Simulation summary

Calculations on C at a vacancy of Al near Al on Ru's site in Ru$_2$Al$_3$ intermetallic in I4/mmm, No. 139 with DFT (r2SCAN) yield a displacement of the C atom from the nearest ideal Al lattice site of 0.90 Å.